Simulation summary

Within r²SCAN, V6WRu (space group P4/mmm, #123) is found to have a modulus of elasticity in shear of 64 GPa and a Young's modulus E of 175 GPa.
Within PBEsol, with faces that a learned potential relaxed and DFT didn't, Ta3Re (space group Fm-3m, #225) is found to have an energy of formation of a 5 nm nanocrystal based on surface slabs optimised with an ML potential instead of DFT of 0.218 eV atom⁻¹.
HfBe2C2 (space group P-3m1, #164) was studied in HSE06, where its net magnetic moment μ equals 0.0 μB per atom.
Within r²SCAN, the (110) surface of LiBa24Sb6I29 (space group P1) is found to have a surface energy γ of 0.1 J m⁻².
Al incorporated on the Mg sublattice (Al_Mg) in MgGeWN4 (space group R3, #146) was studied in the study of a defect (r²SCAN, against HSE06's band edges, with one trapped carrier's self-interaction removed), where its E_form (mid-gap Fermi level, growth conditions favoring the defect) equals -0.39 eV.
Within RPBE, the (0001) surface of InTa6C3Se6 (space group P-31m) is found to have a RPBE adsorption energy of O of 2.21 eV.
Within r²SCAN, Pd8Zr33N30 (space group R32, #155) is found to have a formation enthalpy of -1.7 eV atom⁻¹.
chalcopyrite In0.5Al0.5As (space group I-42d, #122) was studied in the study of doping limits (r²SCAN+rVV10, against HSE06's band edges), where its lowest Fermi level attainable by p-type doping, referenced to the VBM equals -0.36 eV and its n-type doping limit (E_CBM − EF) equals -0.42 eV.
H in an interstitial position (H_i) in zinc-blende boron monoarsenide was studied in the study of a defect in DD-RSH-CAM (with r²SCAN+rVV10's lattice and size correction), where its DD-RSH-CAM donor transition level below the conduction band minimum equals 1.04 eV, its DD-RSH-CAM acceptor ionisation energy of the defect, measured from the valence band edge equals 1.16 eV, its DD-RSH-CAM depth of the defect's deepest level from the nearer band edge equals 0.76 eV and its DD-RSH-CAM formation energy of H_i⁺ at the VBM referenced to H2 gas equals 2.33 eV.
BaCaGaSbO6 (space group R3, #146) was studied in r²SCAN+rVV10, where its formation enthalpy equals -2.5 eV atom⁻¹.
a (102)-oriented Li2Ca4SiTe3 surface (space group Pmmn, #59) was studied in r²SCAN, where its IP equals 2.9 eV.
Within r²SCAN+rVV10, a (114)-oriented copper selenophosphate surface (space group I-42m, #121) (remark: may be polar) is found to have a surface energy γ of 0.5 J m⁻².
Tl2WO6 (space group P321, #150) was studied in r²SCAN, where its calculated density equals 9.53 g/cm3, its decomposition energy (negative if stable) equals 34 meV atom⁻¹ and its cohesive energy of the solid equals 4.67 eV atom⁻¹.
The (010) surface of wolframite-type ScTaO4 (space group P2/c) was studied in r²SCAN, where its surface energy γ equals 1.1 J m⁻².
Within r²SCAN, a (100)-oriented ordered Zr0.25Ti0.75O2 surface (space group Pca2_1, #29) (remark: with the H2O split) is found to have an E_ads(H2O) on a metal or metalloid ion of -2.28 eV.
Within r²SCAN, Co4OsPt3 (space group P-6m2, #187) is found to have a maximum local magnetic moment of 2.21 μ_B, a magnetization of 1.04 T, a Fermi-level spin polarization magnitude of 22 % and a min(E_non-FM) − EFM of 114 meV per magnetic atom.
NiAl4GeO9 (space group Cc, #9) was studied in r²SCAN+U, where its atomic volume equals 9 Å3/atom.
Within an optimally tuned hybrid (PBE-based), alpha-BaZn2As2 is found to have a tuned amount of Fock exchange in the short range of 24.6 % and a spread of the Wannier function used for tuning of 4.05 Å².
Within HSE06, ordered Hg0.3125Cd0.6875P2 (space group P1, #1) is found to have a theoretical bandgap of 2.1 eV.
Within r²SCAN, Ta27Re26 (space group Pm-3m, #221) (spin-unpolarized) is found to have a formation enthalpy of -0.5 eV atom⁻¹.
Within r²SCAN, Sc8RhTi31N40 (space group P4/m, #83) (spin-unpolarized) is found to have a calculated density of 5.30 g/cm3, a cohesive energy of the solid of 6.59 eV atom⁻¹ and a Fermi-level density of states of 0.365 per eV per atom.
Within r²SCAN, a neutral O vacancy in PbSc2O4 (space group Pnma) is found to have a M_tot(with vacancy) − M_tot(pristine) of 0.00 μ_B.
Within HSE06, ordered In0.5Al0.5N (space group Pmc2_1, #26) is found to have a theoretical Eg (direct) of 2.54 eV and a theoretical Eg^SOC of 2.54 eV. Experimentally, In0.5Al0.5N (alloy, wurtzite, P63mc) has an optical gap of 2.56 eV (film, sputtered on sapphire, degenerate n-type 10^20-10^21 cm-3, Burstein-Moss shifted).
AuSn2Se4 (space group R-3m, #166) was studied in r²SCAN+rVV10, where its formation enthalpy equals -0.3 eV atom⁻¹.